DFT results

K4Au4Se3S [Pm, No. 6] by r2SCAN+SOC => mixing energy relative to KAuS and KAuSe in the Pnma structure 1.509 meV per atom
K2Au2SeS [Pmc2_1, No. 26] by HSE12 (remark: doubtful: it includes the strain energy of another functional's geometry) => mixing energy relative to KAuS and KAuSe in the Pnma structure -0.033 meV per atom